1. Pb3Se2Te2Zn (space group R-3m): PBEsol mean atomic volume 28.0 Å³ per atom
2. BBa2IN2 (space group R-3m): SG4 mean atomic volume 26.2 Å³ per atom
3. BaIn3Zn (space group I-4m2): r²SCAN mean atomic volume 28.0 Å³ per atom
4. Ca2YZn (space group P4mm): mBEEF mean atomic volume 32.1 Å³ per atom